DFT results

Calculations on COS (R3m, No. 160) (P = 4.5 GPa) with HSE06+D3 yield a (V − V<sub>0</sub>)/V<sub>0</sub> of -28.51 %.